First-principles data

(1 2 0)-oriented Mg₂BeB₂C₃ surface (Amm2) / r2SCAN+rVV10 / γ_surf: 1.14 J m-2
EuYBiAuO₆ (P-1) / DFT (r2SCAN) / B_0: 113 GPa